First-principles data

We ran PBE0 on lanthanum copper oxide (LaCuO2) (P63/mmc) (-0.5% equibiaxial strain in (0001)) and found that its theoretical direct band gap is 4.771 eV.